Relaxed structures from a DFT study of Be on Al's site at the As core of the 90° Shockley partial in AlAs (F-43m)

They can include metastable forms and reference structures, such as a clean host or a free molecule. Learned potentials proposed many of the starting structures, and made any amorphous part.

The defect in the dipole's cell (Al287As288Be, net moment 1 μB), relaxed in r2SCAN:
576
Lattice="19.6482 -19.728 0.0167 22.0094 19.728 -0.0284 0 0 16.0645" pbc="T T T"
Al 22.735 -16.017 0.01
Al 18.009 -12.732 0.009
As 10.99 -10.269 0.022
As 17.982 -10.268 0.006
As 20.352 -6.986 0.001
Al 8.613 -6.132 0.017
As 29.6 -3.759 0.009
As 8.522 -3.672 0.018
As 22.799 -3.698 -0.003
Al 3.815 -2.865 0.009
Al 18.216 -2.873 0
As 18.575 -0.428 -0.003
Al 1.107 0.42 0.007
As 35.475 2.83 0.008
As 21.196 2.875 -0.005
Al 23.528 3.713 -0.007
Al 37.799 3.708 -0.016
Al 16.687 3.76 -0.003
As 30.652 6.112 0.038
As 16.749 6.2 0.005
As 23.636 6.172 -0.001
Al 19.048 7.003 0
Al 25.966 6.986 0.005
Al 32.989 6.968 0.003
As 19.064 9.454 0.005
As 26 9.451 0.001
Al 14.447 10.226 0.026
Al 21.364 10.282 -0.004
Al 28.327 10.276 0.012
As 21.321 12.743 -0.009
As 28.3 12.744 -0.005
Al 16.7 13.48 -0.01
Al 23.628 13.566 -0.012
As 23.514 16.027 -0.025
Al 18.878 16.826 -0.025
As 3.452 -0.415 0.061
Al 7.932 0.423 0.05
Al 30.635 3.627 0.096
As 14.409 12.669 0.057
Al 31.914 -3.036 0.22
Al 13.989 0.626 0.229
As 32.473 -0.621 0.741
Al 11.632 0.621 1.393
As 34.775 -0.621 1.748
As 12.258 -3.582 1.865
As 28.849 -0.481 1.939
Al 24.377 0.424 1.932
As 10.969 2.945 1.923
As 16.98 -16.844 2.011
Al 19.293 -16.013 2.015
As 19.176 -13.556 2.014
As 26.067 -13.52 1.991
Al 14.48 -12.763 2.019
Al 21.488 -12.733 2.012
As 14.478 -10.279 2.014
As 21.456 -10.275 2.009
As 28.338 -10.269 1.995
Al 30.654 -9.513 2.004
Al 9.829 -9.406 2.034
Al 16.817 -9.449 2.016
Al 23.765 -9.446 2.007
As 30.634 -7.083 2
As 16.862 -6.978 2.02
As 23.796 -6.99 2.006
As 9.843 -6.911 2.023
Al 19.205 -6.163 2.011
Al 26.111 -6.189 1.997
Al 12.194 -6.07 1.956
As 5.031 -3.673 2.025
As 19.336 -3.699 2.018
As 26.199 -3.725 2
Al 35.143 -3.055 2.015
Al 21.679 -2.865 2.002
Al 28.509 -2.946 2.008
Al 14.699 -2.826 1.987
As 22.022 -0.412 1.986
Al 17.532 0.419 2.027
Al 39.323 0.431 1.966
As 4.229 2.873 1.999
As 17.764 2.875 2.007
As 24.696 2.876 1.991
Al 34.196 3.583 2.019
Al 20.072 3.707 2.007
Al 27.064 3.674 2
Al 6.489 3.765 1.964
Al 13.234 3.816 1.975
As 27.142 6.146 2.008
As 34.15 6.081 2.002
As 13.291 6.247 2.001
As 20.176 6.165 2.009
Al 8.714 7.024 1.957
Al 15.602 6.996 2.013
Al 22.487 7 2.008
Al 29.487 6.958 2.049
As 15.608 9.436 2.029
As 29.515 9.445 2.021
As 22.52 9.462 2.007
Al 17.903 10.255 2.013
Al 24.838 10.287 2.007
As 17.858 12.709 2.011
As 24.809 12.753 2
Al 20.148 13.546 1.999
Al 27.13 13.589 2.004
As 20.037 16.007 1.985
Al 22.323 16.848 1.982
As 21.998 19.305 1.981
Al 32.926 -6.316 2.117
Al 7.356 -2.801 2.058
As 15.239 -0.418 2.066
Al 4.64 0.429 2.052
As 7.024 -0.35 2.177
As 31.765 2.778 2.153
As 32.887 -3.876 2.263
Al 31.078 0.403 2.475
As 11.797 -0.394 3.705
Al 11.194 -2.774 3.933
As 38.117 -0.424 3.917
Al 27.706 0.407 3.898
Al 35.735 0.413 3.883
As 20.445 -16.851 4.022
Al 22.744 -16.017 4.025
As 15.679 -13.566 4.022
As 22.632 -13.564 4.021
Al 18.007 -12.739 4.021
Al 24.93 -12.735 4.015
As 10.993 -10.277 4.035
As 17.983 -10.277 4.019
As 24.888 -10.286 4.015
Al 20.308 -9.455 4.018
Al 27.194 -9.49 4.009
Al 13.319 -9.406 4.015
As 27.187 -7.052 4.015
As 20.349 -6.994 4.016
As 13.342 -6.913 3.995
Al 29.506 -6.344 4.024
Al 22.669 -6.165 4.014
Al 15.704 -6.126 4.026
Al 8.684 -6.019 4.034
As 29.489 -3.923 4.009
As 36.281 -3.774 4.047
As 15.804 -3.656 4.035
As 22.791 -3.704 4.01
As 8.713 -3.5 4.037
Al 3.793 -2.875 4.024
Al 18.192 -2.857 4.022
Al 25.113 -2.884 4.006
As 3.453 -0.421 4.019
As 25.401 -0.425 3.976
Al 1.127 0.425 3.998
Al 20.917 0.421 4.022
As 28.214 2.835 4.033
As 14.323 2.88 3.967
As 21.208 2.875 4.011
As 35.453 2.857 4.007
As 7.57 3.016 3.997
Al 16.625 3.698 4.008
Al 23.54 3.708 4.003
Al 37.796 3.699 3.985
Al 9.867 3.804 3.954
As 9.858 6.241 3.961
As 16.719 6.153 4.02
As 23.649 6.174 4.01
Al 12.155 7.031 4.008
Al 19.024 6.977 4.015
Al 25.979 6.997 4.014
Al 32.991 6.958 4.018
As 19.051 9.433 4.018
As 12.146 9.462 4.017
As 26.022 9.471 4.012
Al 14.461 10.211 4.047
Al 21.352 10.27 4.014
Al 28.353 10.315 4.021
As 21.31 12.73 4.008
As 28.359 12.804 4.007
Al 16.714 13.495 4.032
Al 23.617 13.557 4.005
As 23.498 16.016 3.992
Al 18.876 16.848 3.984
As 18.567 -0.412 4.071
Al 14.092 0.415 4.05
Al 30.623 3.622 4.15
As 30.649 6.107 4.081
As 14.441 12.645 4.09
Al 31.701 -3.054 4.268
Al 8.036 0.622 4.253
As 31.187 -0.631 4.802
Al 10.379 0.619 5.404
As 28.876 -0.628 5.78
As 34.807 -0.484 5.925
Al 39.3 0.42 5.935
As 10.978 2.948 5.941
As 16.96 -16.852 6.024
Al 19.28 -16.023 6.029
As 19.167 -13.564 6.032
As 26.066 -13.519 6.037
Al 14.514 -12.724 6.031
Al 21.482 -12.741 6.031
As 14.494 -10.252 6.019
As 21.447 -10.283 6.029
As 28.34 -10.269 6.021
Al 23.757 -9.457 6.024
Al 30.65 -9.492 6.049
Al 9.83 -9.409 6.042
Al 16.83 -9.44 6.027
As 16.874 -6.976 6.022
As 23.781 -7.003 6.026
As 9.842 -6.915 6.038
Al 19.214 -6.162 6.026
Al 26.097 -6.219 6.034
Al 12.191 -6.07 6.023
As 26.161 -3.765 6.024
As 5.01 -3.701 6.023
As 19.344 -3.702 6.02
As 12.25 -3.578 6.024
Al 28.474 -3.053 6.017
Al 35.119 -2.951 6.038
Al 21.686 -2.869 6.023
Al 7.326 -2.821 6.029
As 22.031 -0.419 6.025
Al 24.356 0.435 6.005
As 4.222 2.88 6.022
As 17.743 2.868 6.019
As 24.679 2.885 6.019
Al 13.265 3.75 5.981
Al 20.063 3.697 6.015
Al 27.035 3.697 6.021
Al 6.492 3.765 6.031
As 13.285 6.196 6.007
As 20.171 6.158 6.021
As 27.133 6.163 6.029
As 34.198 6.159 6.025
Al 8.717 7.02 5.983
Al 15.591 6.981 6.03
Al 22.485 6.99 6.017
As 22.517 9.452 6.02
As 29.511 9.461 6.036
Al 17.903 10.24 6.028
Al 24.835 10.275 6.019
As 17.867 12.69 6.032
As 24.8 12.739 6.011
Al 20.15 13.551 6.016
Al 27.12 13.568 6.01
As 20.036 16.015 5.996
Al 22.325 16.855 5.998
As 22.007 19.315 5.972
As 30.632 -7.058 6.069
Al 32.935 -6.306 6.115
Al 14.665 -2.802 6.063
As 6.78 -0.413 6.105
Al 4.493 0.425 6.057
Al 17.385 0.423 6.07
Al 34.275 3.693 6.051
Al 29.475 6.98 6.065
As 15.604 9.424 6.055
As 32.905 -3.863 6.199
As 14.994 -0.352 6.183
As 31.944 2.83 6.173
Al 32.591 0.447 6.491
As 10.229 -0.411 7.709
Al 10.844 -2.801 7.942
Al 27.948 0.404 7.924
Al 35.959 0.394 7.888
As 20.438 -16.853 8.039
Al 22.735 -16.017 8.043
As 15.682 -13.557 8.042
As 22.636 -13.558 8.039
Al 18.009 -12.732 8.042
Al 24.925 -12.693 8.033
As 17.982 -10.268 8.039
As 24.903 -10.247 8.034
Al 13.326 -9.431 8.033
Al 20.308 -9.448 8.039
Al 27.216 -9.444 8.035
As 13.369 -6.955 8.01
As 20.353 -6.986 8.039
As 27.236 -6.995 8.043
Al 15.722 -6.151 8.033
Al 22.68 -6.163 8.044
Al 8.612 -6.132 8.049
As 36.274 -3.799 8.026
As 8.521 -3.671 8.05
As 15.851 -3.691 8.03
As 22.801 -3.698 8.033
Al 3.814 -2.865 8.041
Al 18.216 -2.873 8.033
Al 25.13 -2.874 8.034
As 18.574 -0.427 8.029
As 25.56 -0.422 7.954
As 38.266 -0.436 7.974
Al 1.106 0.42 8.04
Al 20.899 0.423 8.016
As 28.245 2.85 8.007
As 35.475 2.831 8.042
As 7.63 2.888 8.014
As 21.196 2.875 8.027
As 14.391 3.023 8.017
Al 23.528 3.713 8.026
Al 37.8 3.708 8.017
Al 9.881 3.786 7.955
Al 16.686 3.76 8.03
As 9.854 6.222 7.987
As 16.749 6.2 8.039
As 23.635 6.172 8.031
Al 12.156 7.01 8.018
Al 19.048 7.003 8.032
Al 25.966 6.986 8.037
Al 32.989 6.968 8.036
As 12.143 9.445 8.039
As 19.064 9.454 8.038
As 26 9.452 8.032
Al 21.364 10.282 8.028
Al 28.327 10.276 8.044
As 21.321 12.743 8.024
As 28.3 12.744 8.026
Al 16.7 13.479 8.035
Al 23.628 13.566 8.02
As 23.513 16.027 8.007
Al 18.878 16.826 8.009
As 10.99 -10.269 8.055
Al 29.561 -6.237 8.116
As 29.601 -3.759 8.063
As 3.451 -0.416 8.095
Al 7.933 0.423 8.081
Al 30.636 3.628 8.133
As 30.652 6.113 8.071
Al 14.447 10.226 8.063
As 14.409 12.668 8.122
Al 31.914 -3.034 8.271
Al 13.988 0.626 8.261
As 32.474 -0.619 8.778
Al 11.632 0.621 9.425
As 34.777 -0.622 9.781
As 12.257 -3.582 9.898
As 16.981 -16.843 10.044
Al 19.294 -16.012 10.048
As 19.178 -13.555 10.047
As 26.069 -13.518 10.025
Al 21.49 -12.731 10.046
As 14.478 -10.279 10.046
As 21.459 -10.273 10.043
As 28.341 -10.265 10.037
Al 16.816 -9.449 10.049
Al 23.769 -9.441 10.048
As 23.816 -6.988 10.047
Al 19.203 -6.163 10.046
Al 12.193 -6.07 9.988
As 26.21 -3.732 10.036
Al 21.68 -2.865 10.037
Al 14.698 -2.826 10.019
As 28.854 -0.5 9.98
As 22.022 -0.412 10.018
Al 24.377 0.424 9.968
Al 39.323 0.432 10
As 4.23 2.874 10.031
As 10.969 2.944 9.956
As 17.764 2.875 10.039
As 24.695 2.876 10.023
Al 20.071 3.708 10.039
Al 27.064 3.676 10.035
Al 6.489 3.768 9.996
Al 13.235 3.814 10.009
As 27.142 6.147 10.041
As 34.15 6.081 10.035
As 13.293 6.243 10.04
As 20.177 6.165 10.041
Al 8.715 7.034 9.992
Al 15.602 6.997 10.047
Al 22.487 7 10.04
As 22.521 9.462 10.039
Al 17.902 10.255 10.047
Al 24.838 10.288 10.039
As 17.862 12.708 10.049
As 24.809 12.754 10.032
Al 20.15 13.546 10.033
Al 27.13 13.589 10.036
As 20.038 16.007 10.018
Al 22.324 16.849 10.014
As 21.999 19.306 10.014
Al 14.479 -12.763 10.052
Al 30.642 -9.451 10.056
Al 9.829 -9.406 10.067
As 16.861 -6.978 10.053
As 9.842 -6.911 10.055
Al 26.147 -6.204 10.089
As 5.031 -3.673 10.057
As 19.335 -3.699 10.05
Al 35.137 -3.058 10.052
Al 28.533 -2.98 10.103
Al 7.356 -2.802 10.09
As 15.238 -0.419 10.098
Al 4.64 0.43 10.085
Al 17.53 0.419 10.059
Al 34.195 3.582 10.053
Al 29.487 6.958 10.082
As 15.607 9.437 10.065
As 29.515 9.446 10.053
As 30.562 -7.035 10.18
Al 32.865 -6.325 10.168
As 7.025 -0.35 10.208
As 31.765 2.775 10.187
As 32.886 -3.881 10.305
Al 31.075 0.399 10.516
As 11.795 -0.395 11.739
As 38.117 -0.424 11.949
Al 27.708 0.403 11.928
Al 35.733 0.412 11.916
Al 24.937 -12.719 12.047
As 24.908 -10.271 12.048
Al 13.318 -9.406 12.047
Al 27.208 -9.424 12.041
As 20.351 -6.994 12.049
As 27.343 -7.002 12.048
As 13.34 -6.914 12.027
Al 22.674 -6.169 12.046
As 29.494 -4.071 12.044
As 22.794 -3.706 12.042
Al 25.12 -2.891 12.037
Al 11.193 -2.775 11.966
As 25.402 -0.427 12.008
Al 1.129 0.427 12.031
As 14.324 2.877 12
As 21.207 2.875 12.043
As 35.453 2.857 12.039
As 7.572 3.017 12.029
Al 16.626 3.698 12.04
Al 23.54 3.709 12.035
Al 37.795 3.699 12.017
Al 9.868 3.807 11.987
As 9.858 6.242 11.993
As 23.648 6.174 12.042
Al 12.153 7.041 12.041
Al 19.025 6.977 12.047
Al 25.978 6.998 12.046
As 12.14 9.466 12.049
As 26.022 9.472 12.044
Al 21.352 10.27 12.047
As 21.313 12.73 12.041
As 28.359 12.805 12.039
Al 23.619 13.557 12.037
As 23.499 16.017 12.024
Al 18.876 16.848 12.017
As 20.449 -16.848 12.055
Al 22.748 -16.012 12.057
As 15.679 -13.566 12.054
As 22.639 -13.557 12.053
Al 18.007 -12.739 12.053
As 10.992 -10.278 12.067
As 17.983 -10.277 12.052
Al 20.308 -9.454 12.05
Be 29.498 -6.326 12.054
Al 15.702 -6.126 12.058
Al 8.684 -6.019 12.066
As 36.283 -3.775 12.079
As 15.803 -3.656 12.068
As 8.713 -3.5 12.069
Al 3.794 -2.875 12.056
Al 18.191 -2.857 12.054
As 3.454 -0.421 12.051
As 18.566 -0.411 12.103
Al 14.092 0.413 12.083
Al 20.916 0.422 12.054
As 28.214 2.833 12.065
As 30.648 6.106 12.113
As 16.721 6.153 12.052
Al 32.991 6.957 12.05
As 19.052 9.432 12.05
Al 14.451 10.219 12.079
Al 28.353 10.316 12.053
As 14.434 12.65 12.122
Al 16.703 13.494 12.064
Al 30.622 3.621 12.181
Al 31.651 -3.09 12.3
Al 8.035 0.623 12.284
As 31.179 -0.651 12.833
Al 10.381 0.619 13.439
As 28.871 -0.648 13.804
As 28.344 -10.264 14.043
Al 23.76 -9.452 14.048
As 23.801 -7.001 14.05
As 30.566 -7.008 13.955
Al 26.132 -6.234 14.007
Al 28.49 -3.087 13.991
As 34.805 -0.485 13.957
Al 24.356 0.435 14.033
Al 39.3 0.42 13.967
As 10.978 2.948 13.973
Al 13.266 3.748 14.011
Al 20.063 3.697 14.048
Al 27.034 3.699 14.05
As 13.287 6.192 14.033
Al 8.718 7.03 14.012
Al 22.485 6.99 14.05
As 24.801 12.739 14.044
Al 20.151 13.551 14.046
Al 27.12 13.569 14.042
As 20.038 16.016 14.028
Al 22.325 16.856 14.03
As 22.008 19.316 14.003
As 16.96 -16.852 14.056
Al 19.281 -16.022 14.061
As 19.169 -13.563 14.063
As 26.069 -13.517 14.067
Al 14.513 -12.725 14.063
Al 21.483 -12.739 14.061
As 14.494 -10.253 14.052
As 21.45 -10.282 14.06
Al 9.829 -9.409 14.074
Al 16.829 -9.44 14.058
Al 30.639 -9.429 14.061
As 16.872 -6.977 14.053
As 9.842 -6.915 14.071
Al 32.873 -6.317 14.129
Al 19.211 -6.163 14.055
Al 12.191 -6.07 14.055
As 26.166 -3.773 14.053
As 5.011 -3.701 14.055
As 19.343 -3.702 14.052
As 12.25 -3.578 14.057
Al 35.112 -2.954 14.065
Al 21.686 -2.87 14.05
Al 7.327 -2.822 14.061
Al 14.665 -2.803 14.096
As 6.782 -0.413 14.137
As 22.031 -0.418 14.056
Al 4.495 0.427 14.089
Al 17.385 0.423 14.103
As 4.224 2.882 14.054
As 17.744 2.868 14.052
As 24.679 2.885 14.051
Al 34.273 3.691 14.082
Al 6.493 3.768 14.063
As 20.171 6.158 14.054
As 27.133 6.165 14.06
As 34.197 6.158 14.057
Al 15.591 6.982 14.061
Al 29.475 6.98 14.097
As 15.604 9.425 14.083
As 22.518 9.452 14.052
As 29.51 9.461 14.068
Al 17.902 10.24 14.059
Al 24.835 10.276 14.051
As 17.871 12.69 14.058
As 32.903 -3.868 14.222
As 14.994 -0.353 14.216
As 31.943 2.825 14.203
Al 32.584 0.438 14.513
As 10.228 -0.411 15.744
Al 27.946 0.403 15.935
Al 35.958 0.394 15.917
Al 27.217 -9.445 16.048
As 13.369 -6.956 16.043
Al 29.561 -6.237 16.025
Al 25.128 -2.873 16.047
Al 10.844 -2.801 15.975
As 25.558 -0.422 15.983
As 38.265 -0.435 16.006
Al 20.9 0.423 16.047
As 28.244 2.85 16.034
As 7.63 2.888 16.045
As 14.391 3.022 16.049
Al 9.881 3.786 15.987
As 9.854 6.222 16.014
Al 12.156 7.01 16.037
As 12.143 9.445 16.037
As 20.438 -16.853 16.071
As 15.682 -13.557 16.074
As 22.636 -13.558 16.07
Al 24.925 -12.693 16.061
As 24.903 -10.247 16.061
Al 13.326 -9.431 16.065
Al 20.308 -9.449 16.067
As 27.236 -6.995 16.057
Al 15.722 -6.151 16.065
Al 22.68 -6.164 16.056
As 36.273 -3.798 16.053
As 15.852 -3.692 16.062
